Calculated properties

PBEsol ΔSCF on r2SCAN+rVV10 geometries run on bare m-HfO2(001) surface, Cl atom (bonded to B, and to 2 Hf of the surface; one of 2 alike) of intact adsorbed BCl3, θ = 0.95 nm⁻² (remark: not checked against measurements; the surface is metastable, as it has a lower form; at best metastable, as a reacted form is lower; a bond of the surface opens) finished: core-level Cl 2p3/2 binding-energy shift (relative to Cl bonded to B in gaseous BCl3) = -1.65 eV